{"formula": "the gas-phase dissociative electron attachment e⁻ + AsMe2(NHtBu) → AsMe(NHtBu) + CH3⁻", "xc": "B2GP-PLYP-D3(BJ)//ωB97X-D3(BJ)", "remark": "not checked against measurements", "0 K thermochemical limit for the reaction [eV]": 2.57}
{"formula": "a 3-atom Co cluster on α-cristobalite SiO2(101) with 4.9 Si-H per nm²", "case": "lowest form found, unreacted with the surface", "xc": "r2SCAN+rVV10", "remark": "this method missed its lab check; rests on an intact structure that is metastable against reacting with the surface; the flat form may be barely stable, or a saddle; the reference is hcp Co, though this method puts fcc lower", "E/atom above the bulk metal [eV]": 2.85}